DFT results

CdSbSe3, neutral vacant Sb site (VSb) in a sheet, 30-atom cell by GGA-PBEsol => work function φ 5.78 eV